DFT results

[HSE06] BiNa2Cs [R3m]: ΔEf = -0.42 eV atom⁻¹
[PBEsol] KMg4Sb3 [R-3m]: ΔEf = -0.45 eV atom⁻¹
[LDA] C9H7N3OTe [P-1] (remark: doubtful: it includes the strain energy of another functional's geometry): ΔEf = -0.13 eV atom⁻¹
[r²SCAN] NiPd8In5 [Amm2]: ΔEf = -0.45 eV atom⁻¹
[PET-MAD-S 1.6 (machine-learned potential)] InNaAs [C2/m]: ΔEf = -0.49 eV atom⁻¹
[SCAN] Ag4AuNi [P4/mmm] (remark: doubtful: it includes the strain energy of another functional's geometry): ΔEf = 0.36 eV atom⁻¹
[HSE06+D3(BJ)] titanium(IV) selenide [R-3m] (remark: doubtful: it includes the strain energy of another functional's geometry): ΔEf = -1.25 eV atom⁻¹
[PET-MAD-S 1.6 (machine-learned potential)] BiTa5 [Cmmm]: ΔEf = 0.18 eV atom⁻¹
[PBEsol] Be2Sn2P3Bi [C2]: ΔEf = -0.08 eV atom⁻¹
[r²SCAN] Ti5Fe4Ir [P4/mmm] (remark: doubtful): ΔEf = -0.40 eV atom⁻¹
[r²SCAN] Ti6NbAl5 [P2/m]: ΔEf = -0.38 eV atom⁻¹
[r²SCAN] BaZnGe2O6 [R-3]: ΔEf = -2.07 eV atom⁻¹
[HSE06] ZnHg2PbTe4 [R3m]: ΔEf = -0.32 eV atom⁻¹
[PBEsol] PdZrGe4 [P2/m]: ΔEf = -0.17 eV atom⁻¹
[rev-vdW-DF2] ordered In0.75Ga0.25SbSeTe2 [Pm]: ΔEf = -0.22 eV atom⁻¹
[SevenNet-0 (machine-learned potential)] CdInAlSe4 [I-4]: ΔEf = -0.72 eV atom⁻¹
[SOGGA11] GaTi5 [Cmmm]: ΔEf = -0.18 eV atom⁻¹
[r²SCAN] Sr2CuGe [R3m]: ΔEf = -0.42 eV atom⁻¹
[r²SCAN] CdNiF6 [R-3]: ΔEf = -2.00 eV atom⁻¹
[r²SCAN] Ga6Co5Mn [Immm] (remark: doubtful): ΔEf = -0.17 eV atom⁻¹
[PET-OMat-S (machine-learned potential)] AlTlAgNaS4 [I-4]: ΔEf = -0.66 eV atom⁻¹
[r²SCAN] ordered YSe0.25S0.75 [Cmmm]: ΔEf = -2.22 eV atom⁻¹
[r²SCAN] InIr7 [Fm-3m]: ΔEf = 0.01 eV atom⁻¹
[revTPSS] Fe3GaBa2O8 [P3] (remark: not the ground state; doubtful: it includes the strain energy of another functional's geometry): ΔEf = -1.71 eV atom⁻¹